Relaxed structures from a DFT study of Al at the coincidence interface of Mo(110) with Ti(0001)

They can include metastable forms and reference structures, such as a clean host or a free molecule. Learned potentials proposed many of the starting structures, and made any amorphous part.

A slab (AlMo90Ti56, net moment 13.1 μB), relaxed in r2SCAN with the first 29 atoms held:
147
Lattice="0 7.7175 0 -13.6428 0 0 0 0 33.23" pbc="T T F"
Ti -8.291 3.054 13.339
Ti -9.329 5.986 13.331
Ti -7.268 0.128 13.408
Ti -10.351 1.197 13.42
Ti -13.25 1.734 13.438
Ti -2.464 1.994 13.427
Ti -5.329 2.305 13.435
Ti -11.328 4.028 13.448
Ti -0.557 4.403 13.429
Ti -3.414 4.654 13.423
Ti -6.286 5.035 13.434
Ti -1.513 7.059 13.43
Ti -4.371 7.33 13.424
Ti -12.299 6.763 13.455
Mo -11.559 0.61 15.735
Mo -0.627 0.633 15.671
Mo -8.83 0.688 15.682
Mo -3.367 0.73 15.662
Mo -6.092 0.772 15.713
Mo -12.452 3.169 15.702
Mo -9.736 3.237 15.693
Mo -1.538 3.235 15.662
Mo -7.003 3.317 15.715
Mo -4.283 3.332 15.669
Mo -13.357 5.752 15.683
Mo -10.648 5.784 15.722
Mo -2.453 5.841 15.659
Mo -7.922 5.859 15.689
Mo -5.194 5.923 15.683
Al -9.883 4.465 4.799
Ti -12.493 4.793 6.45
Ti -2.865 0.362 6.469
Ti -5.798 0.878 6.501
Ti -8.734 1.469 6.532
Ti -11.537 2.13 6.465
Ti -0.866 2.587 6.517
Ti -3.812 3.108 6.457
Ti -6.861 3.611 6.457
Ti -1.899 5.351 6.473
Ti -4.879 5.822 6.546
Ti -7.846 6.3 6.458
Ti -10.595 6.942 6.541
Ti -13.53 7.52 6.525
Ti -9.649 4.207 7.191
Ti -7.322 0.3 8.695
Ti -13.215 1.502 8.695
Ti -2.501 2.044 8.668
Ti -5.358 2.591 8.65
Ti -0.582 4.33 8.668
Ti -3.464 4.769 8.68
Ti -6.501 5.274 8.694
Ti -12.223 6.47 8.73
Ti -1.54 7.032 8.675
Ti -4.429 7.529 8.681
Ti -10.346 1.088 8.76
Ti -8.172 2.988 8.948
Ti -11.502 3.715 8.922
Ti -9.314 6.128 8.986
Ti -2.876 0.368 11.096
Ti -5.748 0.817 11.091
Ti -0.935 2.658 11.098
Ti -3.818 3.064 11.104
Ti -6.607 3.517 11.126
Ti -9.708 4.116 11.067
Ti -1.927 5.375 11.106
Ti -4.791 5.788 11.093
Ti -0.007 7.625 11.131
Ti -8.66 1.205 11.155
Ti -11.706 2.08 11.169
Ti -12.692 4.9 11.161
Ti -7.576 6.237 11.15
Ti -10.789 7.035 11.165
Mo -10.629 1.949 17.925
Mo -13.37 1.958 17.889
Mo -7.923 1.991 17.934
Mo -5.19 1.994 17.886
Mo -2.457 1.977 17.866
Mo -11.542 4.519 17.911
Mo -8.824 4.549 17.943
Mo -0.636 4.533 17.875
Mo -6.103 4.573 17.896
Mo -3.368 4.557 17.867
Mo -12.459 7.097 17.902
Mo -9.724 7.104 17.941
Mo -7.016 7.145 17.914
Mo -4.278 7.135 17.874
Mo -1.547 7.112 17.869
Mo -11.558 0.685 20.131
Mo -8.82 0.689 20.137
Mo -6.088 0.692 20.124
Mo -3.364 0.694 20.108
Mo -0.642 0.683 20.112
Mo -12.466 3.253 20.123
Mo -9.735 3.263 20.139
Mo -6.995 3.262 20.131
Mo -4.272 3.27 20.111
Mo -1.551 3.26 20.108
Mo -13.375 5.824 20.117
Mo -10.648 5.834 20.136
Mo -7.906 5.832 20.136
Mo -5.181 5.841 20.116
Mo -2.457 5.835 20.106
Mo -2.456 1.976 22.346
Mo -3.364 4.548 22.345
Mo -0.641 4.548 22.347
Mo -4.272 7.121 22.347
Mo -1.549 7.12 22.346
Mo -13.375 1.976 22.35
Mo -10.644 1.974 22.361
Mo -7.911 1.976 22.36
Mo -5.181 1.976 22.352
Mo -11.555 4.547 22.36
Mo -8.822 4.548 22.36
Mo -6.091 4.549 22.356
Mo -12.466 7.12 22.355
Mo -9.733 7.12 22.361
Mo -7.001 7.121 22.359
Mo -11.556 0.69 24.595
Mo -8.822 0.689 24.599
Mo -6.09 0.689 24.594
Mo -3.364 0.689 24.588
Mo -0.64 0.69 24.589
Mo -12.465 3.263 24.593
Mo -9.734 3.262 24.599
Mo -7 3.262 24.596
Mo -4.273 3.262 24.59
Mo -1.549 3.262 24.587
Mo -13.374 5.835 24.591
Mo -10.645 5.835 24.597
Mo -7.911 5.834 24.598
Mo -5.181 5.834 24.592
Mo -2.456 5.835 24.587
Mo -13.375 1.979 26.719
Mo -10.645 1.979 26.72
Mo -7.911 1.973 26.719
Mo -5.181 1.973 26.718
Mo -2.456 1.976 26.718
Mo -8.823 4.548 26.719
Mo -6.091 4.545 26.719
Mo -3.364 4.546 26.718
Mo -11.555 4.551 26.72
Mo -0.641 4.551 26.718
Mo -12.465 7.124 26.719
Mo -9.734 7.123 26.719
Mo -7.001 7.117 26.719
Mo -4.272 7.118 26.718
Mo -1.549 7.122 26.718

A slab (AlMo90Ti56, net moment 12.9 μB), relaxed in r2SCAN with the first 29 atoms held:
147
Lattice="0 7.7175 0 -13.6428 0 0 0 0 33.23" pbc="T T F"
Ti -8.291 3.054 13.339
Ti -9.329 5.986 13.331
Ti -7.268 0.128 13.408
Ti -10.351 1.197 13.42
Ti -13.25 1.734 13.438
Ti -2.464 1.994 13.427
Ti -5.329 2.305 13.435
Ti -11.328 4.028 13.448
Ti -0.557 4.403 13.429
Ti -3.414 4.654 13.423
Ti -6.286 5.035 13.434
Ti -1.513 7.059 13.43
Ti -4.371 7.33 13.424
Ti -12.299 6.763 13.455
Mo -11.559 0.61 15.735
Mo -0.627 0.633 15.671
Mo -8.83 0.688 15.682
Mo -3.367 0.73 15.662
Mo -6.092 0.772 15.713
Mo -12.452 3.169 15.702
Mo -9.736 3.237 15.693
Mo -1.538 3.235 15.662
Mo -7.003 3.317 15.715
Mo -4.283 3.332 15.669
Mo -13.357 5.752 15.683
Mo -10.648 5.784 15.722
Mo -2.453 5.841 15.659
Mo -7.922 5.859 15.689
Mo -5.194 5.923 15.683
Al -1.067 2.868 4.703
Ti -2.775 0.442 6.396
Ti -3.71 3.097 6.4
Ti -12.694 4.704 6.428
Ti -5.731 0.862 6.521
Ti -8.678 1.444 6.508
Ti -11.7 2.006 6.461
Ti -6.754 3.638 6.469
Ti -1.831 5.279 6.47
Ti -4.748 5.789 6.513
Ti -7.725 6.378 6.506
Ti -10.628 6.987 6.549
Ti -13.58 7.572 6.471
Ti -9.722 4.194 6.602
Ti -0.889 2.572 7.091
Ti -5.416 2.611 8.643
Ti -7.369 0.35 8.692
Ti -10.264 1.011 8.708
Ti -8.306 3.113 8.713
Ti -11.388 3.689 8.709
Ti -3.393 4.715 8.7
Ti -6.39 5.313 8.677
Ti -12.207 6.439 8.681
Ti -1.547 7.098 8.668
Ti -4.405 7.472 8.67
Ti -9.307 5.918 8.75
Ti -13.072 1.397 8.882
Ti -2.692 1.963 8.862
Ti -0.511 4.463 8.893
Ti -0.948 2.62 11.022
Ti -2.898 0.327 11.115
Ti -5.739 0.812 11.079
Ti -8.65 1.303 11.149
Ti -3.885 3.083 11.11
Ti -6.704 3.533 11.097
Ti -9.688 4.138 11.129
Ti -1.95 5.384 11.117
Ti -4.816 5.78 11.105
Ti -7.641 6.273 11.12
Ti -10.706 7.028 11.14
Ti -13.625 7.54 11.12
Ti -11.62 2.088 11.162
Ti -12.561 4.868 11.152
Mo -10.629 1.95 17.925
Mo -13.37 1.958 17.888
Mo -7.923 1.991 17.935
Mo -5.189 1.994 17.886
Mo -2.457 1.977 17.867
Mo -11.542 4.519 17.91
Mo -8.825 4.548 17.943
Mo -0.635 4.533 17.875
Mo -6.104 4.573 17.895
Mo -3.368 4.557 17.866
Mo -12.458 7.098 17.902
Mo -9.724 7.104 17.941
Mo -7.016 7.144 17.914
Mo -4.278 7.135 17.875
Mo -1.548 7.112 17.87
Mo -11.558 0.685 20.131
Mo -8.821 0.688 20.137
Mo -6.088 0.692 20.123
Mo -3.365 0.694 20.108
Mo -0.642 0.682 20.113
Mo -12.466 3.253 20.123
Mo -9.736 3.263 20.139
Mo -6.996 3.261 20.131
Mo -4.273 3.27 20.111
Mo -1.551 3.259 20.108
Mo -13.375 5.824 20.118
Mo -10.649 5.833 20.137
Mo -7.907 5.832 20.136
Mo -5.181 5.84 20.115
Mo -2.457 5.835 20.106
Mo -2.457 1.975 22.346
Mo -3.364 4.548 22.345
Mo -0.641 4.548 22.347
Mo -4.272 7.12 22.347
Mo -1.55 7.12 22.346
Mo -13.375 1.975 22.35
Mo -10.644 1.974 22.362
Mo -7.912 1.975 22.36
Mo -5.181 1.975 22.352
Mo -11.555 4.546 22.36
Mo -8.822 4.547 22.36
Mo -6.091 4.548 22.356
Mo -12.466 7.12 22.355
Mo -9.733 7.119 22.361
Mo -7.001 7.121 22.359
Mo -11.556 0.689 24.595
Mo -8.823 0.689 24.599
Mo -6.09 0.688 24.594
Mo -3.365 0.689 24.588
Mo -0.64 0.689 24.589
Mo -12.466 3.262 24.593
Mo -9.734 3.261 24.599
Mo -7 3.261 24.596
Mo -4.273 3.261 24.59
Mo -1.549 3.261 24.587
Mo -13.374 5.834 24.591
Mo -10.645 5.834 24.597
Mo -7.911 5.834 24.598
Mo -5.181 5.833 24.592
Mo -2.457 5.834 24.587
Mo -13.375 1.978 26.719
Mo -10.645 1.978 26.72
Mo -7.912 1.972 26.72
Mo -5.181 1.972 26.718
Mo -2.456 1.975 26.718
Mo -8.823 4.547 26.719
Mo -6.091 4.544 26.719
Mo -3.364 4.546 26.718
Mo -11.556 4.55 26.72
Mo -0.641 4.55 26.718
Mo -12.466 7.123 26.719
Mo -9.734 7.122 26.72
Mo -7.001 7.117 26.72
Mo -4.272 7.117 26.718
Mo -1.549 7.122 26.718

A slab (AlMo90Ti56, net moment 12.8 μB), relaxed in r2SCAN with the first 29 atoms held:
147
Lattice="0 7.7175 0 -13.6428 0 0 0 0 33.23" pbc="T T F"
Ti -8.291 3.054 13.339
Ti -9.329 5.986 13.331
Ti -7.268 0.128 13.408
Ti -10.351 1.197 13.42
Ti -13.25 1.734 13.438
Ti -2.464 1.994 13.427
Ti -5.329 2.305 13.435
Ti -11.328 4.028 13.448
Ti -0.557 4.403 13.429
Ti -3.414 4.654 13.423
Ti -6.286 5.035 13.434
Ti -1.513 7.059 13.43
Ti -4.371 7.33 13.424
Ti -12.299 6.763 13.455
Mo -11.559 0.61 15.735
Mo -0.627 0.633 15.671
Mo -8.83 0.688 15.682
Mo -3.367 0.73 15.662
Mo -6.092 0.772 15.713
Mo -12.452 3.169 15.702
Mo -9.736 3.237 15.693
Mo -1.538 3.235 15.662
Mo -7.003 3.317 15.715
Mo -4.283 3.332 15.669
Mo -13.357 5.752 15.683
Mo -10.648 5.784 15.722
Mo -2.453 5.841 15.659
Mo -7.922 5.859 15.689
Mo -5.194 5.923 15.683
Al -7.422 6.033 4.737
Ti -5.857 0.775 6.407
Ti -4.914 5.812 6.406
Ti -2.917 0.331 6.536
Ti -8.644 1.444 6.523
Ti -0.885 2.583 6.491
Ti -3.826 3.108 6.469
Ti -6.778 3.672 6.47
Ti -9.576 4.292 6.455
Ti -12.55 4.797 6.55
Ti -1.858 5.331 6.471
Ti -10.554 6.96 6.491
Ti -13.584 7.564 6.498
Ti -11.571 1.976 6.561
Ti -7.736 6.398 7.116
Ti -5.361 2.495 8.643
Ti -10.23 0.922 8.74
Ti -13.231 1.533 8.707
Ti -2.48 2.042 8.676
Ti -8.366 3.238 8.726
Ti -11.251 3.693 8.709
Ti -0.553 4.277 8.691
Ti -3.416 4.809 8.652
Ti -12.271 6.551 8.695
Ti -1.521 7.001 8.686
Ti -4.536 7.471 8.676
Ti -7.332 0.546 8.892
Ti -6.211 5.177 8.873
Ti -9.527 5.872 8.94
Ti -7.641 6.253 11.037
Ti -2.874 0.36 11.092
Ti -5.697 0.797 11.114
Ti -0.939 2.644 11.108
Ti -3.837 3.093 11.086
Ti -6.684 3.46 11.093
Ti -12.604 4.874 11.129
Ti -1.89 5.361 11.105
Ti -4.73 5.793 11.113
Ti -13.633 7.62 11.129
Ti -8.703 1.328 11.166
Ti -11.684 2.089 11.156
Ti -9.708 4.108 11.153
Ti -10.756 7.033 11.17
Mo -10.629 1.948 17.925
Mo -13.371 1.957 17.889
Mo -7.923 1.991 17.934
Mo -5.19 1.994 17.886
Mo -2.458 1.977 17.867
Mo -11.543 4.519 17.91
Mo -8.825 4.548 17.943
Mo -0.636 4.532 17.875
Mo -6.104 4.572 17.895
Mo -3.369 4.557 17.867
Mo -12.459 7.097 17.902
Mo -9.725 7.103 17.941
Mo -7.016 7.144 17.914
Mo -4.278 7.134 17.875
Mo -1.547 7.112 17.869
Mo -11.559 0.684 20.131
Mo -8.821 0.687 20.137
Mo -6.089 0.691 20.124
Mo -3.365 0.693 20.108
Mo -0.643 0.682 20.112
Mo -12.467 3.253 20.123
Mo -9.736 3.262 20.138
Mo -6.996 3.26 20.131
Mo -4.274 3.269 20.111
Mo -1.552 3.259 20.108
Mo -13.376 5.823 20.117
Mo -10.649 5.833 20.136
Mo -7.907 5.831 20.136
Mo -5.181 5.84 20.116
Mo -2.458 5.834 20.106
Mo -2.457 1.975 22.346
Mo -3.365 4.547 22.345
Mo -0.642 4.547 22.347
Mo -4.273 7.119 22.347
Mo -1.55 7.119 22.346
Mo -13.376 1.975 22.35
Mo -10.645 1.973 22.362
Mo -7.913 1.975 22.36
Mo -5.182 1.975 22.352
Mo -11.556 4.546 22.36
Mo -8.823 4.547 22.36
Mo -6.092 4.547 22.356
Mo -12.467 7.119 22.355
Mo -9.734 7.118 22.361
Mo -7.002 7.12 22.359
Mo -11.557 0.689 24.595
Mo -8.823 0.688 24.599
Mo -6.091 0.687 24.594
Mo -3.366 0.688 24.588
Mo -0.641 0.688 24.589
Mo -12.467 3.261 24.593
Mo -9.735 3.26 24.599
Mo -7.001 3.26 24.596
Mo -4.274 3.26 24.59
Mo -1.55 3.26 24.587
Mo -13.375 5.833 24.591
Mo -10.646 5.833 24.597
Mo -7.912 5.833 24.598
Mo -5.182 5.832 24.592
Mo -2.458 5.833 24.587
Mo -13.376 1.977 26.719
Mo -10.646 1.977 26.72
Mo -7.913 1.972 26.72
Mo -5.182 1.971 26.718
Mo -2.457 1.974 26.718
Mo -11.556 4.55 26.719
Mo -8.824 4.546 26.719
Mo -6.092 4.543 26.719
Mo -3.365 4.545 26.718
Mo -0.642 4.55 26.718
Mo -12.466 7.122 26.719
Mo -9.735 7.121 26.719
Mo -7.002 7.116 26.72
Mo -4.273 7.117 26.718
Mo -1.55 7.121 26.718
